Calculated properties

Calculations on the reaction Ti(NH2)CpCl* → TiCp(NH)Cl* + H* on N/Ti-terminated TiN(100) with r2SCAN+rVV10//rev-vdW-DF2 (remark: this method puts whole depositions too far uphill) yield a reaction energy for separately adsorbed reactants and products of 0.36 eV.
With r2SCAN+rVV10//rev-vdW-DF2, we obtain for SiOC(CH<sub>3</sub>)(CHC(CH<sub>3</sub>)(O))* → acac* + Si* on the Ni(111) surface (acac: acetylacetonate) (remark: not checked against measurements) a reaction energy for separately adsorbed reactants and products of 0.17 eV.
Calculations on the reaction W(CH3C(CH2)(CH3)N)((CH3)3CN)(N(CH3)2)2* → W((CH3)3CN)(N(CH3)2)2* + CH3C(CH2)(CH3)N* on Si-terminated tetragonal WSi2(112) with rev-vdW-DF2 (remark: this method puts whole depositions too far uphill) yield a reaction energy for separately adsorbed reactants and products of -1.15 eV.
With r2SCAN+rVV10//rev-vdW-DF2, we obtain for the reaction Ni(CH3N(CH3)CH2C(CH3)O)(dmap)* → Ni(dmap)* + CH3N(CH3)CH2C(CH3)O* on Ni-terminated δ-Ni2Si(100) (axes b < a < c) (dmap: 1-dimethylamino-2-propoxide) (remark: this method puts whole depositions too far uphill) a reaction energy for separately adsorbed reactants and products of -0.56 eV.
With r2SCAN+rVV10, we obtain for the reaction [C4H9O3P]H* + MoCl5 → [C4H9O3P]MoCl4* + HCl at a full inhibitor layer of butylphosphonic acid (bound by BuPO3H2 → PC4H10O3* + ½ H2; 5.9 per nm²), less one molecule per cell, on pristine Mo(110) (surface cell area 1.54 nm²) (remark: not checked against measurements; the reference layer relaxed to a lower form) an E(separated products) − E(separated reactants) of -0.25 eV.
With r2SCAN+rVV10//rev-vdW-DF2, we obtain for iridium–ligand bond scission Ir(CH<sub>3</sub>C(O)CHC(CH<sub>2</sub>)O)* → Ir* + CH<sub>3</sub>C(O)CHC(CH<sub>2</sub>)O* on Al/Ir-terminated IrAl(110) (remark: this method puts whole depositions too far uphill) a reaction energy for separately adsorbed reactants and products of 0.12 eV.
Calculations on SiCl<sub>2</sub>CH<sub>2</sub>CHCH<sub>2</sub>(ads) → CH<sub>2</sub>CHCH<sub>2</sub>(ads) + SiCl<sub>2</sub>(ads) on PtSi(011) with Si termination, axes b < a < c with RPBE//rev-vdW-DF2 (remark: not checked against measurements) yield a reaction energy for separately adsorbed reactants and products of 0.17 eV.
Calculations on the reaction Ru(tmm)(CO)3 → Ru(tmm)(CO)2* + CO (Ru(tmm)(CO)3 = tricarbonyl(trimethylenemethane)ruthenium) on Cl-terminated α-cristobalite SiO<sub>2</sub>(101) (4.9 Cl/nm²) (surface cell area 1.63 nm²) with rev-vdW-DF2//r2SCAN+rVV10 (remark: not checked against measurements) yield a ΔE<sub>r</sub> for forming the adsorbed products from the non-interacting reactants of 1.26 eV, an E(separated products) − E(separated reactants) of 1.38 eV and a gaseous product desorption energy of 0.12 eV.